DFT results

- tetragonal PdSi2 in I4/mcm, no. 140: DFT-PBEsol K0 152 GPa
- tetragonal CoFeMn2 in P4/mmm, no. 123: SCAN net magnetization 1.80 μB/atom